First-principles data

Task: estimate the r2SCAN result for monoclinic YScInN3 (space group Cm) (sheared by +4.5% between the [001] and [010] axes).
Answer: electron effective mass 0.39 electron masses

Task: estimate the PET-OMAD-S (machine-learned potential) result for monoclinic ordered Si0.5Sn0.5 (space group C2/c).
Answer: volume 26 Å³ per atom

Task: estimate the r²SCAN+rVV10 result for orthorhombic WTiGe2 (space group Pmm2) (-0.75% [001] uniaxial strain).
Answer: density of states within about 0.2 eV of the Fermi level 0.386 states/eV per atom and mean Fermi velocity 6.282 10⁵ m/s

Task: estimate the PBE+D3(BJ) result for Hf3S4Se2 (space group P-3m1).
Answer: bulk modulus 37 GPa

Task: estimate the PBEsol result for BaSnTi2O6 (space group Pmm2).
Answer: formation energy -2.8 eV per atom

Q: What does PBE give for PbSn (space group Pm-3m)?
A: The volume is 30 Å³ per atom.

Task: estimate the r2SCAN result for monoclinic C3Si5 (space group Pm).
Answer: volume 12 Å³ per atom

Q: What does r2SCAN give for orthorhombic Ni5FeSn2 (space group Amm2) (P = 15 GPa)?
A: The theoretical band gap is 0.0 eV.